{"formula": "perovskite SrTiO3 with 4 Ba for Sr in 8 formula units", "case": "one quasi-random cell, (001) film at +2% biaxial strain, space group Ama2", "xc": "r²SCAN+rVV10", "remark": "not checked against measurements; for one orientation of the dopants", "mean strontium–ligand distance [Å]": 2.775, "length of the shortest bond to any strontium atom [Å]": 2.646, "effective coordination number of Sr": 11.5, "maximum Sr displacement from the ideal position [Å]": 0.17, "mean barium–ligand distance [Å]": 2.832, "length of the shortest bond to any barium atom [Å]": 2.730}
{"formula": "Hf-alloyed SrTiO₃ perovskite with 1 Hf on the Ti sublattice per 4 formula units", "case": "(001) film clamped to the lattice of SrRuO3, space group P4", "xc": "r²SCAN+rVV10", "remark": "not checked against measurements; functionals give different space groups; for one orientation of the dopants", "mean strontium–ligand distance [Å]": 2.733, "length of the shortest bond to any strontium atom [Å]": 2.567, "effective coordination number of Sr": 10.8, "maximum Sr displacement from the ideal position [Å]": 0.11, "mean hafnium–ligand distance [Å]": 2.054, "length of the shortest bond to any hafnium atom [Å]": 2.050}
{"formula": "(111)-oriented SrTiO₃/LaScO₃ perovskite superlattice", "case": "3 and 1 cation planes in turn, stress-free, space group P1", "xc": "r²SCAN+rVV10", "remark": "not checked against measurements; its symmetry isn't settled", "mean strontium–ligand distance [Å]": 2.721, "length of the shortest bond to any strontium atom [Å]": 2.504, "effective coordination number of Sr": 10.4, "maximum Sr displacement from the ideal position [Å]": 0.10, "mean lanthanum–ligand distance [Å]": 2.611, "length of the shortest bond to any lanthanum atom [Å]": 2.419}
{"formula": "perovskite SrTiO3 with 1 Hf for Ti in 4 formula units", "case": "(001) film at -2% biaxial strain, space group P4", "xc": "r²SCAN+rVV10", "remark": "not checked against measurements; for one orientation of the dopants", "mean strontium–ligand distance [Å]": 2.709, "length of the shortest bond to any strontium atom [Å]": 2.544, "effective coordination number of Sr": 10.5, "maximum Sr displacement from the ideal position [Å]": 0.12, "mean hafnium–ligand distance [Å]": 2.049, "length of the shortest bond to any hafnium atom [Å]": 2.038}
{"formula": "(001)-oriented SrTiO₃/BaZrO₃ perovskite superlattice", "case": "2 and 2 cation planes in turn, stress-free, space group Pc", "xc": "r²SCAN+rVV10", "remark": "not checked against measurements", "mean strontium–ligand distance [Å]": 2.760, "length of the shortest bond to any strontium atom [Å]": 2.607, "effective coordination number of Sr": 10.3, "maximum Sr displacement from the ideal position [Å]": 0.28, "mean barium–ligand distance [Å]": 2.874, "length of the shortest bond to any barium atom [Å]": 2.678}
{"formula": "perovskite SrTiO3", "case": "(001) film at 0% biaxial strain, space group Cc", "xc": "r²SCAN+rVV10", "remark": "not checked against measurements; its symmetry isn't settled", "mean strontium–ligand distance [Å]": 2.743, "length of the shortest bond to any strontium atom [Å]": 2.644, "effective coordination number of Sr": 11.7, "maximum Sr displacement from the ideal position [Å]": 0.05, "mean titanium–ligand distance [Å]": 1.949, "length of the shortest bond to any titanium atom [Å]": 1.915}
{"formula": "Ca-alloyed SrTiO₃ perovskite with 4 Ca on the Sr sublattice per 8 formula units", "case": "one quasi-random cell, (110) film at 0% biaxial strain, space group Pm", "xc": "r²SCAN+rVV10", "remark": "not checked against measurements; for one orientation of the dopants", "mean strontium–ligand distance [Å]": 2.679, "length of the shortest bond to any strontium atom [Å]": 2.458, "effective coordination number of Sr": 10.3, "maximum Sr displacement from the ideal position [Å]": 0.17, "mean calcium–ligand distance [Å]": 2.513, "length of the shortest bond to any calcium atom [Å]": 2.379}
{"formula": "perovskite SrTiO₃:Ta,N (1 Ta_Ti + 1 N_O per 4 f.u.)", "case": "lowest arrangement found, stress-free, space group P4", "xc": "r²SCAN+rVV10", "remark": "not checked against measurements", "mean strontium–ligand distance [Å]": 2.736, "length of the shortest bond to any strontium atom [Å]": 2.612, "effective coordination number of Sr": 11.0, "maximum Sr displacement from the ideal position [Å]": 0.13, "mean titanium–ligand distance [Å]": 1.956, "length of the shortest bond to any titanium atom [Å]": 1.855}